Computed values

We ran GW (G0W0@PBE) on LaAuSO2 (space group P2_1, No. 4) (biaxially strained by -2.4% in the (001) plane) and found that its computed VBM–CBM gap is 2.51 eV.
We ran HSE06 on In2Ga2AlAs5 (space group I-4m2) (+0.8% biaxial strain in the (001) plane) and found that its computed VBM–CBM gap is 1.03 eV.